With MACE-MPA-0 (machine-learned potential), we obtain for monoclinic SnNbSe3S (Pm, no. 6) (remark: doubtful: it includes the strain energy of another functional's geometry) an energy of mixing from NbSnS4 and NbSnSe4 in the P2/m structure of -18.48 meV/atom.